We ran r2SCAN on Ba1 Ca1 Sn2 (space group Cmcm, No. 63) and found that its Sn–Sn nearest-neighbor distance is 2.92 Å, its nearest-neighbour Ca–Sn distance is 3.36 Å and its nearest-neighbour Ba–Sn distance is 3.56 Å.
We ran r2SCAN on In1 Sn2 (space group I4/mmm, No. 139) and found that its Sn–Sn nearest-neighbor distance is 3.32 Å and its nearest-neighbour In–Sn distance is 3.35 Å.
When Ca2 In1 Ni4 Si3 (space group P-4m2, No. 115) is calculated with r2SCAN, the nearest-neighbour Ni–Si distance is 2.28 Å, the nearest-neighbour Ni–In distance is 2.50 Å and the nearest-neighbour Ca–Ni distance is 3.08 Å.
When At1 Bi1 Cd1 O2 (space group P21/m, No. 11) is calculated with r2SCAN+rVV10, the nearest-neighbour Bi–O distance is 2.15 Å, the nearest-neighbour Cd–O distance is 2.26 Å and the nearest-neighbour Cd–At distance is 2.94 Å.
When Fe15Ni (space group Pm-3m) is calculated with r2SCAN, the Fe–Fe nearest-neighbor distance is 2.47 Å and the nearest-neighbour Fe–Ni distance is 2.47 Å.
When In1 Ti6 Zn5 (space group Immm, No. 71) is calculated with r2SCAN, the nearest-neighbour Ti–Zn distance is 2.74 Å, the Zn–Zn nearest-neighbor distance is 2.76 Å and the nearest-neighbour Zn–In distance is 2.83 Å.
When Mg9 Sc2 Sr1 (space group R-3m, No. 166) is calculated with r2SCAN, the Mg–Mg nearest-neighbor distance is 2.92 Å, the nearest-neighbour Sc–Mg distance is 3.30 Å and the nearest-neighbour Sr–Mg distance is 3.47 Å.
When LaAu3Al2 (space group Cmmm) is calculated with r2SCAN, the nearest-neighbour Au–Al distance is 2.69 Å and the nearest-neighbour La–Au distance is 3.14 Å.